{"compound": "GeSb2S4", "space_group": "R-3m, rhombohedral", "method": "optB86b-vdW", "near-Fermi-level density of states (DOS, window half-width ≈ 0.2 eV) [states/eV per atom]": 0.380}
{"compound": "Hf3Co3Ge2Si", "space_group": "P-6", "system": "on the lattice of Ti3Co3Ge2Si", "method": "r²SCAN", "near-Fermi-level density of states (DOS, window half-width ≈ 0.2 eV) [states/eV per atom]": 0.553}